Calculated properties

According to PBE, HfTaN2 [P-6m2] has an energy of formation of -1.2 eV/atom.

At the PBEsol level, PbTe2Zn [P-4m2, #115] shows an energy of formation of -0.2 eV/atom.

At the PBEsol level, AlGaN2 [P3m1, #156] (ε_biax = +1% in the (0001) plane) shows a strain normal to the (0001) plane of -0.528 %.

According to LDA, As2BeK4 [R-3m, #166] has a calculated smallest direct gap of 0.999 eV.